First-principles data

* GeSbH₄Cl₃ [R3m]: r2SCAN+D4 volume per atom 23.8 Å³/atom